| Formula | Space group | System | Theory | Remark | Result |
|---|---|---|---|---|---|
| Zr₃N₂(100) surface | Immm, #71 | - | DFT (r2SCAN) | on (100), next to Zr | energy of H2O's fragments side by side in r2SCAN -2.91 eV |
| BaTiN₂ | P4/nmm, #129 | neutral N-site vacancy, nitrogen-rich environment | DFT (r2SCAN) | - | defect formation energy 3.0 eV |